Computed values

Q: What does PET-OMAD-S (machine-learned potential) give for LaPt3Al2 (space group P6/mmm) (under +4.5% shear between [0001] and [11-20]) (remark: without LO-TO splitting)?
A: The highest Γ-point phonon frequency is 376 cm^-1.